Relaxed structures from a DFT study of P on Sb's site at the Sb core of the 30° Shockley partial in GaSb (F-43m)

They can include metastable forms and reference structures, such as a clean host or a free molecule. Learned potentials proposed many of the starting structures, and made any amorphous part.

The defect in the dipole's cell (Ga288PSb287, charge -2), relaxed in r2SCAN:
576
Lattice="23.1983 -21.2788 1.0439 21.9976 21.2788 -0.9209 0 0 17.3492" pbc="T T T"
Sb 13.521 10.177 -0.388
Ga 31.081 11.103 -0.317
Sb 18.596 6.63 -0.199
Sb 26.132 6.632 -0.165
Ga 21.107 7.509 -0.164
Ga 28.626 7.522 -0.224
Sb 21.088 10.167 -0.177
Sb 28.6 10.175 -0.228
Ga 16.043 11.053 -0.249
Ga 23.596 11.054 -0.171
Sb 16.073 13.718 -0.219
Ga 26.111 14.607 -0.167
Ga 18.646 3.972 -0.129
Ga 26.197 3.977 -0.107
Sb 23.608 13.71 -0.133
Ga 18.596 14.596 -0.143
Sb 18.663 17.254 -0.054
Sb 26.154 17.259 -0.085
Ga 16.312 0.427 0.026
Ga 21.188 18.152 -0.025
Sb 13.841 -0.465 0.116
Ga 23.819 0.433 0.051
Ga 13.988 -3.108 0.287
Ga 29.063 -3.096 0.264
Sb 31.693 -7.509 0.435
Sb 34.227 -3.878 0.433
Ga 11.574 -6.65 0.455
Ga 34.211 -6.566 0.536
Sb 11.525 -4.016 0.458
Sb 9.085 -7.543 0.639
Ga 6.65 -3.101 0.774
Ga 36.774 -3.036 0.93
Sb 6.82 -0.444 0.961
Ga 4.346 0.439 0.996
Sb 44.594 -0.46 1.188
Ga 42.122 0.445 1.252
Sb 4.598 3.095 1.307
Sb 36.934 -0.389 1.407
Ga 7.171 3.916 1.381
Sb 7.202 6.599 1.482
Ga 37.318 4.061 1.621
Sb 37.356 6.7 1.655
Ga 9.727 7.483 1.691
Sb 12.347 3.012 1.847
Sb 34.832 3.224 1.824
Ga 32.362 7.582 1.795
Sb 32.341 10.222 1.821
Ga 12.257 11.091 1.753
Sb 10.201 -0.595 1.898
Sb 14.807 6.625 1.865
Sb 29.888 6.646 1.934
Sb 17.312 10.174 1.934
Ga 14.837 3.959 1.953
Ga 29.945 3.989 2.003
Sb 22.369 6.623 2.013
Ga 17.321 7.512 1.956
Ga 24.871 7.508 2.005
Sb 24.845 10.162 1.994
Ga 19.827 11.054 1.989
Ga 27.343 11.052 1.95
Sb 19.847 13.714 2.028
Sb 27.341 13.7 1.986
Ga 22.36 14.601 2.045
Sb 32.518 -0.434 2.129
Sb 19.927 3.088 2.062
Sb 27.461 3.092 2.064
Ga 22.43 3.968 2.075
Sb 22.418 17.258 2.135
Ga 24.93 18.161 2.109
Sb 25.126 -0.454 2.208
Sb 17.546 -0.447 2.248
Ga 20.043 0.435 2.222
Ga 27.617 0.437 2.166
Ga 12.569 0.369 2.297
Sb 20.269 -18.167 2.383
Ga 22.778 -17.272 2.352
Sb 22.841 -14.615 2.432
Ga 25.355 -13.733 2.445
Ga 22.829 -6.642 2.438
Sb 22.766 -3.987 2.366
Ga 17.723 -3.097 2.383
Ga 25.268 -3.108 2.372
Ga 17.852 -13.704 2.492
Sb 17.854 -11.054 2.515
Sb 25.374 -11.073 2.475
Ga 20.353 -10.175 2.471
Ga 27.892 -10.198 2.524
Sb 20.328 -7.522 2.45
Sb 27.88 -7.536 2.494
Ga 15.3 -6.638 2.523
Sb 15.241 -3.99 2.46
Sb 30.352 -3.981 2.476
Ga 32.861 -3.053 2.529
Ga 12.835 -10.157 2.635
Sb 12.801 -7.506 2.64
Ga 30.394 -6.643 2.576
Sb 32.945 -11.11 2.688
Sb 35.478 -7.505 2.74
Ga 10.316 -3.085 2.659
Ga 34.808 0.71 2.658
Ga 7.835 -6.684 2.833
Sb 7.861 -4.051 2.898
Ga 38.01 -6.655 2.982
Sb 38.066 -3.992 3.071
Ga 40.617 -3.128 3.168
Sb 3.107 -0.45 3.183
Ga 8.179 0.405 3.197
Ga 0.622 0.446 3.271
Sb 40.887 -0.472 3.403
Ga 38.422 0.396 3.505
Sb 8.42 3.054 3.591
Sb 38.541 3.088 3.731
Ga 36.108 7.586 3.834
Ga 10.984 3.872 3.927
Sb 10.996 6.567 3.9
Ga 33.626 4.18 3.983
Sb 33.59 6.788 3.975
Ga 13.511 7.496 4.006
Sb 13.518 10.178 3.952
Ga 31.096 11.067 4.021
Sb 18.595 6.626 4.141
Ga 28.633 7.525 4.11
Sb 28.6 10.174 4.108
Ga 16.039 11.06 4.09
Sb 16.063 13.728 4.123
Sb 16.142 3.079 4.159
Sb 31.208 3.097 4.155
Ga 18.651 3.967 4.214
Ga 26.197 3.971 4.227
Sb 26.139 6.627 4.169
Ga 21.104 7.507 4.175
Sb 21.086 10.164 4.16
Ga 23.593 11.051 4.166
Sb 23.605 13.708 4.204
Ga 18.588 14.599 4.2
Ga 26.11 14.598 4.173
Ga 31.274 0.414 4.307
Sb 23.706 3.086 4.252
Sb 18.645 17.257 4.297
Sb 26.155 17.254 4.256
Ga 21.169 18.153 4.317
Sb 21.367 -0.45 4.377
Sb 28.805 -0.454 4.388
Ga 16.274 0.429 4.423
Ga 23.857 0.432 4.363
Sb 24.016 -18.166 4.511
Ga 26.546 -17.277 4.523
Sb 19.006 -3.987 4.546
Ga 21.497 -3.103 4.521
Sb 13.781 -0.477 4.534
Ga 19.027 -17.272 4.57
Sb 19.088 -14.614 4.641
Sb 26.609 -14.617 4.615
Ga 21.591 -13.727 4.607
Sb 21.603 -11.069 4.636
Ga 24.111 -10.188 4.638
Sb 24.091 -7.531 4.616
Ga 26.602 -6.656 4.646
Ga 19.068 -6.639 4.617
Sb 26.543 -3.999 4.564
Ga 13.993 -3.12 4.643
Ga 29.048 -3.101 4.607
Ga 29.14 -13.752 4.678
Sb 29.165 -11.08 4.704
Ga 16.603 -10.172 4.692
Sb 16.574 -7.525 4.673
Sb 14.108 -11.056 4.77
Ga 31.687 -10.187 4.827
Sb 31.699 -7.507 4.771
Ga 11.55 -6.628 4.838
Sb 34.245 -3.88 4.767
Ga 34.219 -6.567 4.869
Sb 11.506 -3.971 4.852
Sb 9.078 -7.569 4.978
Ga 6.667 -3.144 5.109
Ga 36.816 -3.079 5.245
Ga 34.895 0.706 5.171
Sb 6.848 -0.48 5.304
Ga 4.378 0.449 5.367
Sb 44.533 -0.457 5.544
Ga 42.051 0.446 5.628
Sb 4.596 3.108 5.648
Sb 37.177 -0.459 5.689
Ga 7.141 3.987 5.727
Sb 7.191 6.648 5.828
Ga 37.344 4.07 5.912
Sb 37.363 6.708 5.978
Ga 9.727 7.493 6.029
Sb 34.874 3.205 6.072
Ga 12.256 11.097 6.092
Sb 12.311 3.013 6.192
Sb 14.794 6.61 6.206
Ga 32.354 7.582 6.181
Sb 32.342 10.215 6.184
Ga 14.835 3.938 6.292
Ga 29.935 3.988 6.302
Sb 22.375 6.624 6.349
Sb 29.88 6.643 6.274
Ga 17.314 7.501 6.293
Ga 24.876 7.505 6.337
Sb 17.306 10.165 6.269
Sb 24.843 10.158 6.33
Ga 19.824 11.045 6.326
Ga 27.342 11.04 6.291
Sb 27.331 13.688 6.33
Sb 32.743 -0.375 6.41
Sb 19.943 3.089 6.399
Sb 27.452 3.089 6.403
Ga 22.441 3.97 6.412
Sb 19.845 13.704 6.362
Ga 22.356 14.594 6.381
Ga 24.919 18.154 6.443
Ga 20.118 0.437 6.535
Ga 27.566 0.434 6.544
Sb 22.41 17.251 6.466
Sb 17.643 -0.458 6.55
Sb 25.088 -0.46 6.567
Sb 20.255 -18.166 6.724
Ga 22.768 -17.271 6.692
Sb 22.764 -3.991 6.704
Ga 17.753 -3.11 6.712
Ga 25.264 -3.112 6.711
Sb 22.836 -14.613 6.77
Ga 17.859 -13.703 6.822
Ga 25.351 -13.727 6.783
Sb 25.375 -11.067 6.812
Ga 20.355 -10.176 6.809
Sb 20.326 -7.524 6.789
Sb 27.89 -7.526 6.83
Ga 22.827 -6.645 6.777
Sb 15.275 -4.014 6.788
Sb 30.375 -3.958 6.808
Ga 12.554 0.399 6.752
Sb 17.856 -11.055 6.851
Ga 27.895 -10.192 6.862
Sb 12.84 -7.581 6.943
Ga 15.322 -6.663 6.853
Ga 30.407 -6.626 6.91
Ga 32.889 -3.013 6.85
Sb 32.945 -11.103 7.027
Ga 12.853 -10.216 6.955
Sb 35.473 -7.501 7.083
Ga 10.313 -3.252 7.135
Ga 7.827 -6.717 7.173
Ga 38.003 -6.649 7.333
Sb 7.821 -4.082 7.265
Sb 38.045 -3.984 7.438
Ga 40.59 -3.113 7.518
Sb 3.08 -0.455 7.504
Ga 0.615 0.452 7.58
Ga 7.924 0.462 7.554
Sb 10.286 -0.67 7.786
Sb 40.771 -0.448 7.791
Ga 38.284 0.489 7.938
Sb 8.391 3.079 7.916
Sb 38.511 3.151 8.081
Sb 10.984 6.57 8.242
Ga 36.113 7.564 8.175
Ga 10.979 3.878 8.286
Ga 33.639 4.013 8.296
Sb 33.626 6.669 8.303
Ga 13.506 7.493 8.345
Sb 13.515 10.174 8.288
Sb 28.595 10.159 8.448
Ga 16.04 11.05 8.427
Ga 31.079 11.073 8.361
Sb 16.164 3.08 8.495
Sb 31.172 3.123 8.482
Ga 18.664 3.977 8.547
Sb 18.602 6.633 8.477
Sb 26.13 6.625 8.51
Ga 21.112 7.51 8.511
Ga 28.624 7.509 8.452
Sb 21.086 10.166 8.499
Ga 23.593 11.049 8.505
Sb 16.069 13.716 8.456
Sb 23.597 13.704 8.544
Ga 18.592 14.595 8.532
Ga 26.099 14.592 8.514
Ga 31.397 0.479 8.553
Sb 23.707 3.083 8.594
Ga 26.198 3.973 8.567
Sb 26.126 17.246 8.596
Sb 18.655 17.253 8.621
Sb 21.347 -0.454 8.739
Sb 28.904 -0.446 8.686
Ga 16.451 0.438 8.723
Ga 23.831 0.429 8.721
Ga 21.177 18.152 8.652
Sb 24.011 -18.163 8.848
Sb 14.007 -0.488 8.813
Ga 19.024 -17.267 8.916
Ga 26.537 -17.27 8.864
Ga 21.588 -13.726 8.948
Sb 19.011 -3.993 8.889
Sb 26.552 -3.991 8.9
Ga 21.499 -3.106 8.862
Ga 29.061 -3.097 8.938
Sb 19.082 -14.609 8.983
Sb 26.604 -14.611 8.953
Ga 29.132 -13.739 9.034
Sb 21.605 -11.068 8.975
Ga 16.599 -10.188 9.031
Ga 24.114 -10.186 8.978
Sb 16.574 -7.539 9.018
Sb 24.096 -7.528 8.954
Ga 26.609 -6.651 8.984
Ga 19.067 -6.646 8.958
Ga 14.037 -3.151 8.967
Sb 14.102 -11.071 9.121
Sb 29.16 -11.072 9.05
Sb 31.693 -7.505 9.111
Sb 34.227 -3.875 9.108
Ga 31.684 -10.185 9.168
Ga 11.615 -6.822 9.161
Ga 34.21 -6.563 9.211
Sb 11.625 -4.213 9.176
Sb 9.083 -7.578 9.318
Ga 6.62 -3.13 9.458
Ga 36.774 -3.033 9.604
Sb 6.657 -0.459 9.666
Ga 4.22 0.467 9.734
Sb 44.578 -0.46 9.867
Ga 42.11 0.447 9.926
Sb 4.573 3.111 9.992
Sb 36.936 -0.386 10.079
Ga 7.136 3.964 10.089
Sb 7.185 6.631 10.173
Ga 37.318 4.061 10.297
Sb 37.355 6.7 10.333
Ga 9.721 7.486 10.377
Ga 12.255 11.091 10.43
Sb 12.355 3.027 10.519
Sb 34.831 3.225 10.499
Sb 14.808 6.625 10.539
Ga 32.361 7.572 10.473
Sb 32.345 10.209 10.501
Ga 14.858 3.961 10.625
Sb 29.887 6.639 10.612
Ga 17.324 7.511 10.63
Sb 17.31 10.172 10.609
Ga 27.345 11.045 10.626
Sb 10.364 -0.688 10.734
Sb 19.939 3.089 10.74
Sb 27.46 3.09 10.74
Ga 22.438 3.97 10.75
Ga 29.944 3.984 10.679
Sb 22.374 6.625 10.689
Ga 24.874 7.508 10.68
Sb 24.845 10.161 10.669
Ga 19.826 11.052 10.665
Sb 19.842 13.711 10.704
Sb 27.341 13.693 10.662
Ga 22.354 14.597 10.724
Sb 32.516 -0.433 10.805
Ga 27.617 0.435 10.843
Sb 22.403 17.253 10.812
Ga 24.911 18.154 10.792
Sb 17.624 -0.456 10.942
Sb 25.126 -0.456 10.887
Ga 12.743 0.413 10.944
Ga 20.101 0.438 10.905
Ga 22.772 -17.269 11.033
Sb 22.769 -3.989 11.044
Ga 25.27 -3.109 11.049
Sb 20.264 -18.166 11.061
Sb 22.837 -14.613 11.109
Ga 25.352 -13.731 11.127
Ga 20.354 -10.177 11.147
Sb 20.33 -7.524 11.128
Ga 22.831 -6.643 11.115
Sb 15.286 -4.016 11.136
Ga 17.76 -3.109 11.055
Ga 17.852 -13.706 11.169
Sb 17.855 -11.057 11.194
Sb 25.372 -11.071 11.153
Ga 27.89 -10.198 11.21
Sb 27.878 -7.535 11.174
Ga 15.323 -6.665 11.195
Sb 30.35 -3.98 11.152
Ga 32.859 -3.052 11.204
Ga 12.858 -10.226 11.322
Sb 12.848 -7.593 11.343
Ga 30.392 -6.642 11.253
Ga 10.362 -3.281 11.305
Ga 34.808 0.71 11.332
Sb 32.942 -11.108 11.365
Sb 35.476 -7.505 11.416
Ga 7.836 -6.7 11.506
Sb 7.851 -4.064 11.574
Ga 38.008 -6.655 11.658
Sb 38.063 -3.992 11.746
Ga 40.613 -3.128 11.845
Ga 8.099 0.391 11.77
Sb 3.045 -0.459 11.904
Ga 0.577 0.45 11.964
Sb 40.883 -0.472 12.081
Ga 38.419 0.396 12.182
Sb 8.442 3.027 12.236
Sb 38.539 3.089 12.409
Ga 36.112 7.574 12.523
Ga 11.003 3.854 12.629
Sb 10.995 6.553 12.573
Sb 13.516 10.171 12.627
Ga 33.626 4.178 12.66
Sb 33.591 6.785 12.655
Ga 13.509 7.488 12.683
Ga 31.096 11.073 12.696
Sb 16.15 3.08 12.835
Sb 31.208 3.096 12.832
Sb 18.597 6.628 12.815
Sb 26.141 6.629 12.845
Ga 28.634 7.527 12.786
Sb 21.088 10.165 12.835
Sb 28.603 10.177 12.784
Ga 16.037 11.056 12.767
Ga 23.595 11.053 12.842
Sb 16.06 13.725 12.799
Ga 26.114 14.602 12.848
Sb 23.708 3.087 12.931
Ga 18.656 3.971 12.887
Ga 26.199 3.973 12.904
Ga 21.107 7.509 12.85
Sb 23.609 13.708 12.879
Ga 18.585 14.595 12.877
Sb 26.163 17.254 12.921
Ga 23.866 0.434 13.048
Ga 31.273 0.414 12.984
Sb 18.642 17.254 12.973
Ga 21.164 18.15 12.998
Sb 28.804 -0.454 13.066
Sb 21.379 -0.449 13.075
Ga 16.315 0.431 13.079
Sb 24.009 -18.165 13.194
Ga 19.024 -17.271 13.249
Ga 26.541 -17.275 13.222
Sb 19.013 -3.989 13.234
Sb 26.542 -3.997 13.243
Ga 21.502 -3.103 13.202
Sb 13.837 -0.473 13.199
Sb 19.086 -14.613 13.32
Sb 26.604 -14.616 13.299
Ga 21.588 -13.726 13.287
Sb 21.601 -11.068 13.315
Ga 24.109 -10.187 13.318
Sb 24.089 -7.53 13.295
Ga 26.6 -6.654 13.326
Ga 19.073 -6.641 13.297
Ga 14.009 -3.124 13.281
Ga 29.047 -3.1 13.284
Ga 29.139 -13.76 13.389
Sb 29.164 -11.086 13.393
Ga 16.605 -10.173 13.373
Sb 16.58 -7.526 13.362
Sb 31.697 -7.508 13.446
Sb 34.244 -3.88 13.442
Sb 14.116 -11.071 13.473
Ga 31.685 -10.188 13.507
Ga 11.577 -6.666 13.497
Ga 34.217 -6.568 13.545
Sb 11.547 -4.023 13.525
Sb 9.089 -7.562 13.654
Ga 6.666 -3.114 13.779
Ga 34.896 0.704 13.847
Ga 36.815 -3.08 13.921
Sb 6.909 -0.473 13.992
Ga 4.423 0.426 14.029
Sb 44.513 -0.459 14.237
Ga 42.037 0.446 14.312
Sb 4.614 3.088 14.325
Sb 37.177 -0.46 14.366
Ga 7.188 3.895 14.438
Sb 7.21 6.584 14.511
Ga 37.344 4.066 14.593
Sb 34.874 3.203 14.749
Sb 37.364 6.704 14.667
Ga 9.731 7.479 14.707
Ga 12.255 11.092 14.767
Sb 12.3 2.94 14.865
Sb 14.787 6.588 14.877
Ga 32.354 7.59 14.857
Sb 17.304 10.157 14.943
Sb 32.342 10.225 14.861
P 10.233 -0.684 15.046
Ga 14.806 3.908 14.964
Ga 29.936 3.992 14.978
Sb 22.379 6.63 15.024
Sb 29.881 6.648 14.95
Ga 17.304 7.49 14.966
Ga 24.88 7.516 15.012
Sb 24.855 10.172 15.005
Ga 19.821 11.041 15
Ga 27.355 11.068 14.964
Sb 19.846 13.701 15.037
Sb 27.361 13.721 15
Sb 32.744 -0.376 15.085
Sb 19.94 3.092 15.076
Sb 27.454 3.092 15.08
Ga 22.44 3.974 15.088
Ga 22.358 14.593 15.056
Sb 22.42 17.25 15.139
Ga 24.932 18.154 15.113
Sb 17.616 -0.451 15.243
Ga 20.098 0.441 15.22
Ga 27.568 0.437 15.224
Sb 25.09 -0.457 15.252
Ga 12.355 0.262 15.325
Sb 20.252 -18.166 15.402
Ga 22.765 -17.27 15.374
Sb 22.834 -14.613 15.448
Sb 22.762 -3.989 15.387
Ga 17.736 -3.104 15.388
Ga 25.262 -3.109 15.39
Ga 17.858 -13.7 15.502
Ga 25.349 -13.727 15.466
Sb 17.855 -11.052 15.534
Sb 25.375 -11.067 15.489
Ga 20.353 -10.173 15.488
Ga 27.895 -10.19 15.543
Sb 20.324 -7.521 15.472
Sb 27.89 -7.526 15.508
Ga 15.313 -6.64 15.528
Ga 22.825 -6.643 15.456
Sb 15.255 -3.991 15.467
Sb 30.375 -3.959 15.483
Ga 32.889 -3.014 15.526
Ga 12.849 -10.193 15.645
Sb 12.831 -7.554 15.642
Ga 30.407 -6.627 15.585
Sb 32.945 -11.113 15.7
Ga 10.327 -2.938 15.677
Sb 35.471 -7.504 15.757
Ga 7.858 -6.644 15.843
Sb 7.886 -4 15.92
Ga 38.001 -6.651 16.009
Sb 38.045 -3.986 16.114
Ga 40.59 -3.115 16.195
Sb 3.102 -0.459 16.163
Ga 8.414 0.258 16.23
Ga 0.636 0.45 16.252
Sb 40.767 -0.451 16.474
Ga 38.281 0.486 16.618
Sb 8.491 2.962 16.604
Sb 38.512 3.145 16.759
Sb 11.004 6.569 16.911
Ga 36.109 7.577 16.856
Ga 11.008 3.881 16.957
Ga 33.64 4.016 16.971
Sb 33.625 6.673 16.978
Ga 13.515 7.498 17.017
Ga 31.401 0.481 17.228
Sb 16.142 3.078 17.168
Sb 31.174 3.125 17.157
Sb 23.704 3.087 17.27
Sb 21.329 -0.45 17.421
Sb 28.908 -0.445 17.362
Sb 24.024 -18.165 17.519
Ga 26.555 -17.28 17.537
Ga 21.484 -3.102 17.54
Ga 19.023 -17.268 17.592
Sb 26.613 -14.619 17.625
Ga 21.587 -13.725 17.625
Sb 24.097 -7.527 17.629
Ga 19.056 -6.637 17.637
Sb 18.991 -3.983 17.57
Sb 26.553 -3.989 17.576
Sb 19.083 -14.609 17.659
Ga 29.147 -13.761 17.701
Sb 21.606 -11.067 17.651
Sb 29.166 -11.087 17.72
Ga 16.592 -10.172 17.709
Ga 24.113 -10.184 17.654
Sb 16.56 -7.521 17.697
Ga 26.609 -6.648 17.658
Sb 14.095 -11.053 17.806
Ga 31.686 -10.19 17.84
